MS0 gives Ga4N3P (R3m) a formation energy of -0.3 eV per atom.
PET-OMat-S (machine-learned potential) predicts that Hf3CuCo2 (P-3m1) has a formation energy of -0.3 eV per atom.
r2SCAN predicts that orthorhombic LaLu5IrSe2 (Amm2) has a formation energy of -0.9 eV per atom.
PET-OMat-S (machine-learned potential) predicts that CaRhCoP2 (I-4m2) has a formation energy of -0.9 eV per atom.